Sr<sub>2</sub>Pt<sub>2</sub>Sn (Immm) by DFT (PBEsol) (remark: without LO-TO splitting) → highest-frequency Γ mode without LO–TO splitting 174 1/cm
ordered Mg<sub>0.75</sub>Zn<sub>0.25</sub>S<sub>0.75</sub>Se<sub>0.25</sub> (P3m1) by hybrid DFT (HSE06) → calculated minimum vertical band gap 3.349 eV
CoMn<sub>8</sub> (I4/mmm) by vdW-DF2 (remark: not the ground state; doubtful) → mean density of states in a window of roughly ±0.2 eV centred on E<sub>F</sub> 1.809 states/eV per atom
LiOsF<sub>6</sub> (P312) by DFT (PBEsol) → lowest optical phonon frequency at Γ (imaginary shown as negative) 115.7 1/cm